Q: What does DFT-LDA give for ScPt5Sb (P4/mmm) (at 3 GPa)?
A: The electronic density of states near the Fermi level (within about 0.2 eV) is 0.165 states/eV per atom.

Task: estimate the r2SCAN meta-GGA result for WNbB2 (P1) (P1 order with 55% unlike pairs).
Answer: V/N 10.8 Å^3/atom